LaY5Al2O12 (#8), strained +1.12% in shear between [001] and [010] by DFT-PBEsol -> theoretical energy gap 4.3 eV